First-principles data

Task: estimate the r²SCANh result for CdAl4P4Se (#160).
Answer: formation enthalpy -0.7 eV/atom

Q: What does r²SCAN+U give for LaCu7O12 (Im-3)?
A: The formation enthalpy is -1.0 eV/atom.

Q: What does DFT (r2SCAN) give for calcium aluminum germanide (Ca2AlGe) (#38)?
A: The formation enthalpy is -0.6 eV/atom.

Task: estimate the DFT (r2SCAN) result for TbNb2Fe9 (R-3m).
Answer: formation enthalpy 0.0 eV/atom

Task: estimate the DFT (r2SCAN) result for SrHgAl (Imm2).
Answer: formation enthalpy -0.5 eV/atom

Task: estimate the PBE0 result for sodium strontium tantalum oxide (Na3Sr2TaO6) (#70).
Answer: formation enthalpy -2.5 eV/atom

Task: estimate the DFT (PBEsol) result for intermetallic VCo2Ni (#166).
Answer: formation enthalpy -0.2 eV/atom

Task: estimate the hybrid DFT (HSE06) result for Sc2TiO5 (Pnma).
Answer: formation enthalpy -3.5 eV/atom